Simulation summary

Zn₄Pd₃AgBa₂ (C222, No. 21) / r2SCAN meta-GGA / average DOS within approximately ±0.4 eV of the Fermi level: 0.408 states/eV per atom / Hill shear modulus: 13.53 GPa / VRH-averaged elastic modulus E: 37.69 GPa / ν_VRH: 0.392 / polycrystalline longitudinal sound velocity: 3.207 km s⁻¹ / polycrystalline transverse sound velocity: 1.349 km s⁻¹
Hg₂Cd₂MgS₅ (Imm2, No. 44) / DFT (PBEsol) / polycrystalline transverse sound velocity: 1.754 km s⁻¹ / Debye temperature from elastic constants: 202.7 K
BiSnBa₂O₆ (Fm3̄m, No. 225), substitutional As impurity at the Sn site (As_{Sn}), 1 in 4 / r²SCAN-L / average DOS within approximately ±0.4 eV of the Fermi level: 0.074 states/eV per atom
OsLiCl₆ (C2/m, No. 12), neutral antisite Cl on the Li sublattice (Cl_{Li}), 32-atom cell, from the pure elements / DFT-LDA (remark: doubtful: it includes the strain energy of another functional's geometry) / defect formation energy: 3.63 eV